First-principles data

β-Si₃N₄ (0001) with surface densities of 6.0 nm⁻² for NH₂ and 6.0 nm⁻² for NH, N atom (in C2H9N2Si; bonded to 2 C and Si) of the adsorbed product of the step N-SiH(NMe2)2* + NH3 → N-SiH(NH2)(NMe2)* + HNMe2 (earlier: SiH(NMe2)3 binds at N-H and loses NMe2 as HNMe2), surface coverage 0.67 nm⁻² by r²SCAN on r²SCAN+rVV10 geometries (remark: the product may have lower forms) → Q_Bader of N (ground state) -1.55 e, Q_Bader of N (final state, incl. core-hole charge) -1.33 e, increase in the adsorbate's Bader electron population with the core hole (an overestimate of the charge transfer) 0.11